First-principles data

compound; space group; case; theory; remark; result
BiPtZr6Sb; P-6; -; HSE06 hybrid DFT; -; volume 22.2 Å^3/atom
Zn2Ni2La4BC; I4/mmm; -; TM; -; N(E) within ~0.2 eV of EF 0.774 states/eV per atom
Ag3Ge; Pm-3m; -; r2SCAN meta-GGA; -; "density 9.479 g/cm3; average nearest-neighbor distance 2.906 Å; unit-cell parameter a 4.110 Å; ⟨dNN⟩ (Ag site, 12-fold coordination) 2.906 Å"
GaPbTlCl6; P3; -; r2SCAN meta-GGA; -; lowest zone-center optical phonon frequency (negative if imaginary) 17.64 cm⁻¹
ordered GaAs0.25Sb0.75; P3m1; -; r2SCAN meta-GGA; without LO-TO splitting; ω_max(Γ) 250 cm⁻¹
PbSi5C6; P-4m2; -; DFT (PBEsol); -; computed electronic band gap 0.68 eV
Ga4AlAs5; I-4m2; -; GFN1-xTB (tight binding); -; "G_VRH 28.55 GPa; VRH Young's modulus 73.13 GPa; VRH Poisson's ratio 0.281; empirical Vickers hardness estimate 4.311 GPa; aggregate compressional wave velocity VP 4.418 km/s; polycrystalline transverse sound velocity 2.439 km/s"
Si3GeSn2; I-4m2; +2% biaxial strain in the (001) plane; PBEsol+SOC; -; volume 25.8 Å^3/atom
MnMo3; Cmmm; -; AM05; -; "N(E) within ~0.2 eV of EF 0.777 states/eV per atom; mean magnitude of the group velocity on the Fermi surface 4.654 10⁵ m/s; spin polarisation of the electronic states near the Fermi level 24.15 %; maximum site-projected spin moment 1.731 μ_B"
Na2KAsS4; I-42m; -; DFT (PBEsol); -; volume 25.6 Å^3/atom
NaSnCl3; R3c; -; HSE06+BSE; -; "Eb^exc of the direct-exciton ground state 0.936 eV; lowest dipole-allowed exciton energy 3.566 eV; refractive index at 589 nm including excitonic effects 2.092"
ZnAg2GeS2Te2; Fmm2; -; HISS; -; volume 25.7 Å^3/atom
beta-MoGe2; -; +1.6% uniaxial strain along [001]; HSEsol; without LO-TO splitting; ω_max(Γ) 273 cm⁻¹
NiHf; P4/nmm; -; HISS; -; volume 16.3 Å^3/atom
MgTi2Mo; P4/mmm; -; DFT (PBEsol); -; bulk elastic modulus 96 GPa
AlRuNb; Cmcm; -; DFT (PBEsol); -; "N(E) within ~0.2 eV of EF 0.478 states/eV per atom; G_VRH 82.01 GPa; VRH Young's modulus 217.0 GPa; unscreened plasma energy averaged over polarisation directions 3.934 eV; ρ0λ averaged over transport directions 14.80 10⁻¹⁶ Ω m²; VRH Poisson's ratio 0.323"